According to HSE06, the Cu_Ga defect in wurtzite gallium nitride (P63mc) (charge +1, spin 3/2, about C3v symmetry, nucleus: Ga with 4 N at 1.93 to 1.98 Å, 3.2 Å from the atom with the most spin, mean of 3 alike) has an e²qQ/h for ⁶⁹Ga of 13.1 MHz, an asymmetry of the EFG tensor of 0.00, a local spin population from Voronoi analysis of 0.001 electrons, a s-projected spin magnetization within the atom's PAW sphere of -0.003 electrons, an atomic p spin population ρp (PAW sphere) of -0.001 electrons and a Nd↑ − Nd↓ in the atom's PAW sphere of 0.007 electrons.